Computed values

According to PET-OMAD-S+D3(BJ) (machine-learned potential), InGaSe2 in P-6m2, No. 187 has a formation energy of -0.5 eV/atom.